Q: What does r²SCAN give for tetragonal Ga$_{2}$Te$_{3}$ (gallium(III) telluride) (I4$_{1}$md)?
A: The static relative permittivity is 9.

Task: estimate the PBEsol result for Al3GaSi2O10 (Pnn2).
Answer: static relative permittivity 8

Task: estimate the r²SCAN result for CsKOsO4 (I-4) (on the lattice of CsRbOsO4).
Answer: static relative permittivity 5

In experiments on unstrained V2O5 (Pmmn), the static permittivity is 14.
Task: estimate the r²SCAN result for orthorhombic vanadium pentoxide (Pmmn) (+1% biaxial strain parallel to (001)) (remark: doubtful: two programs disagree under PBEsol).
Answer: static relative permittivity 19